Computed values

r2SCAN run on CoThN [P4/nmm] finished: density = 10.58 g/cm³, energy above competing phases = 177 meV/atom, cohesive energy = 6.13 eV/atom, states at Fermi level = 0.25 per eV per atom
r2SCAN run on Rb2MnCrO4 [Pc] finished: density = 4.09 g/cm³, energy above competing phases = 44 meV/atom, cohesive energy = 4.43 eV/atom
r2SCAN run on chalcopyrite cadmium silicon diarsenide finished: density = 5.04 g/cm³, energy above competing phases = -51 meV/atom, cohesive energy = 3.07 eV/atom [expt.: density = 5.12 g/cm³ (chalcopyrite, from lattice constants)]
r2SCAN run on orthorhombic Ru₂Mn [Pnma] finished: density = 10.60 g/cm³, energy above competing phases = 67 meV/atom, cohesive energy = 5.29 eV/atom, states at Fermi level = 0.98 per eV per atom
r²SCAN+U+rVV10 run on Ba3V2O7 [I4/mmm] finished: density = 6.24 g/cm³, energy above competing phases = 27 meV/atom
PBE run on monoclinic Sr₂XeO₆ [P2₁/c] finished: density = 4.57 g/cm³, energy above competing phases = 237 meV/atom, cohesive energy = 3.45 eV/atom
r2SCAN run on hexagonal AuDyGe [P6₃mc] finished: density = 11.54 g/cm³, energy above competing phases = -100 meV/atom, states at Fermi level = 0.12 per eV per atom
r2SCAN run on LiGaSiO4 [Fdd2] finished: density = 3.08 g/cm³, cohesive energy = 5.46 eV/atom
r²SCAN+U run on rhombohedral Co₅Li₃O₈ [R3̄m] finished: density = 5.24 g/cm³, energy above competing phases = 54 meV/atom
r2SCAN run on Tm8Ir3Au5 [Pm-3m] finished: density = 14.65 g/cm³, energy above competing phases = 29 meV/atom, states at Fermi level = 0.52 per eV per atom
r2SCAN run on trigonal Mn₂Bi₂Se₅ [P3̄m1] finished: density = 6.01 g/cm³, energy above competing phases = 20 meV/atom, cohesive energy = 3.27 eV/atom
r²SCAN+rVV10 run on hexagonal Sc₃B₅C [P6̄2m] finished: density = 3.86 g/cm³, energy above competing phases = -12 meV/atom, cohesive energy = 6.64 eV/atom, states at Fermi level = 0.26 per eV per atom
r²SCAN+U run on Fe3F8 [C2/m] finished: density = 3.70 g/cm³, energy above competing phases = 75 meV/atom
PBE run on Ta2Mo3B4 [Pmmn], no spin finished: density = 11.18 g/cm³, cohesive energy = 7.28 eV/atom, states at Fermi level = 0.42 per eV per atom
r2SCAN run on tetragonal NiSr₂H₂O₂ [I4/mmm] finished: density = 5.28 g/cm³, energy above competing phases = 26 meV/atom, cohesive energy = 4.37 eV/atom
r2SCAN run on tetragonal Al₂NiCo [P4/mmm], NM calculation finished: density = 6.19 g/cm³, cohesive energy = 4.73 eV/atom, states at Fermi level = 0.49 per eV per atom
r²SCAN+U run on monoclinic MnSrO₂ [C2/m] finished: density = 5.24 g/cm³
r²SCAN+U run on rhombohedral FeMgBi₂O₆ [R3] finished: density = 7.86 g/cm³, energy above competing phases = 65 meV/atom
r²SCAN+U run on triclinic Mn₆CaO₁₂ [P1̄] finished: density = 3.60 g/cm³, energy above competing phases = 50 meV/atom
PBE run on cubic Ga₂Ir₆B [Fm3̄m] finished: density = 17.18 g/cm³, energy above competing phases = 59 meV/atom, cohesive energy = 6.32 eV/atom, states at Fermi level = 0.67 per eV per atom
r2SCAN run on tetragonal Pd₃RuMn₄ [I4/mmm] finished: density = 9.21 g/cm³, energy above competing phases = 75 meV/atom, cohesive energy = 4.30 eV/atom, states at Fermi level = 0.76 per eV per atom
r²SCAN+rVV10 run on tetragonal ZnBiO₂I [P4mm] finished: density = 7.08 g/cm³, energy above competing phases = 72 meV/atom, cohesive energy = 3.53 eV/atom
r²SCAN+rVV10 run on Cs2LiWCl6 [Fm-3m] finished: density = 4.30 g/cm³, energy above competing phases = 41 meV/atom, cohesive energy = 3.76 eV/atom
r2SCAN run on cubic bismuth sulfide iodide [F4̄3m] finished: density = 5.34 g/cm³, energy above competing phases = 7 meV/atom, cohesive energy = 2.64 eV/atom [expt.: BiSI (paraelectric phase I, Pnma): density = 6.6 g/cm³]